DFT results

Compound  Space group  Case  Theory  Remark  Result
rutile SnO2  P42/mnm  +0.75% biaxial strain in the (100) plane  PET-MAD-S 1.6 (machine-learned potential)  -  minimum optical phonon frequency ω_min at the Γ point (imaginary modes negative) 116.2 cm⁻¹
Li2LuAlO4  I-42m, tetragonal  -  mBJ  -  calculated energy band gap 6.90 eV
Mg2Pb3S5  R-3m, rhombohedral  uniaxial strain ∥ [1-100]: +1%  PBEsol0  -  average volume per atom 22.3 A^3/atom
ordered SnS0.2Se0.4Te0.4  I4mm, tetragonal  -  CAM-B3LYP+SOC  doubtful  calculated E_g^dir 2.478 eV
ordered Ga1.5Al0.5NP  Cm, monoclinic  uniaxial strain ∥ [010]: -0.75%  AM05  -  strain energy per atom 0.487 meV/atom; σ (uniaxial, tension positive) -1.310 GPa
LaNiSn2Ge  I4mm, tetragonal  -  MACE-MPA-0 (machine-learned potential)  -  formation energy per atom -0.55 eV per atom
NbMoSi4  C2/m, monoclinic  -  MS1  -  mean density of states in a window of roughly ±0.2 eV centred on E_F 0.271 states/eV per atom
CaBe  Pmma  -  LDA  -  mean density of states in a window of roughly ±0.4 eV centred on E_F 0.790 states/eV per atom
SnMo2CGe2  I-4m2, tetragonal  -  PBEsol+DMFT  -  calculated energy band gap 0.00 eV
MgTaCo2  P4/mmm, tetragonal  biaxial ε_∥ = +0.8%, (001) plane  HISS  doubtful  strain energy per atom 1.424 meV/atom; average in-plane stress (σ_xx + σ_yy)/2 (tensile > 0) 1.931 GPa
SrAl2C2  P-3m1, trigonal  -  GGA-PBEsol  -  formation energy per atom -0.13 eV per atom
CaCu2Si2N  Fmmm, orthorhombic  -  LDA  -  calculated energy band gap 0.00 eV
AlGeSb  P-3m1, trigonal  -  PET-OMAD-S (machine-learned potential)  -  C44 23.50 GPa; Poisson's ratio from the Hill-averaged bulk and shear moduli 0.273; theoretical Vickers hardness (H_v, empirical model) 3.968 GPa; speed of sound (longitudinal, polycrystalline) 4.354 km/s; polycrystalline transverse sound velocity 2.433 km/s; Θ_D (elastic) 266.8 K
CoRhF6  R-3, rhombohedral  -  GGA-PBEsol  without LO-TO splitting  highest optical phonon frequency at Γ 545 cm⁻¹
ordered Mg0.75Zn0.25S  P-43m, cubic  -  DD-RSH-CAM  -  calculated energy band gap 5.01 eV
Cd6MgTe7  R3m  -  GGA-PBEsol  -  formation energy per atom -0.44 eV per atom
PdAuSn2  P-3m1  -  LDA  -  calculated energy band gap 0.00 eV
NaMoIn2F6  Fm-3m, cubic  -  GGA-PBEsol  -  electron band mass 0.43 m0
V2CN  P-6m2, hexagonal  -  HSE  -  bulk modulus 290 GPa
KHS  P21/m  -1.2% biaxial strain in the (001) plane  Hartree-Fock  -  calculated E_g^dir 10.99 eV
InHI  Immm  -  GGA-PBEsol  without LO-TO splitting  highest optical phonon frequency at Γ 4048 cm⁻¹
Mg2Pb2SSe3  P3m1  -  PET-OMAD-S (machine-learned potential)  -  average volume per atom 30.9 A^3/atom
Ba3MgO4  R-3c, rhombohedral  -  LDA  doubtful: it includes the strain energy of another functional's geometry  formation energy per atom -2.71 eV per atom
NbV2S3  R32, rhombohedral  -  HSE  -  mean density of states in a window of roughly ±0.4 eV centred on E_F 0.546 states/eV per atom